First-principles data

HSE gives the point defect Cu_{Si} in 4H-silicon carbide (space group P6₃mc) (4H polytype, charge +1, spin 1, on the hexagonal site of Si, about C1 symmetry, nucleus: C with 3 Si at 1.88 to 1.90 Å and 1 Cu at 2.02 Å, 3.27 Å from the atom with the most spin) an A_iso(¹³C) of 4.95 MHz, a dipolar ¹³C hyperfine coupling constant T (A∥ = a_iso + 2T) of 3.24 MHz, an atomic spin population (Voronoi partitioning) of 0.057 electrons, an atomic s spin population ρs (PAW sphere) of 0.002 electrons and a PAW-sphere p spin population of the atom of 0.031 electrons. HSE predicts that the Si_{Hf}–C_{O} center in monoclinic hafnium oxide (space group P2₁/c) (charge +3, spin 1/2, on the O site with 3 Hf at a mean 2.08 Å, about C1 symmetry, nucleus: C with 2 O at 1.33 to 1.38 Å, 1 Si at 1.84 Å and 1 Hf at 2.71 Å, part of the defect and with the most spin) has an A_iso(¹³C) of 121 MHz, a dipolar ¹³C hyperfine coupling constant T (A∥ = a_iso + 2T) of 55.2 MHz, an atomic spin population (Voronoi partitioning) of 0.569 electrons, an atomic s spin population ρs (PAW sphere) of 0.026 electrons and a PAW-sphere p spin population of the atom of 0.278 electrons.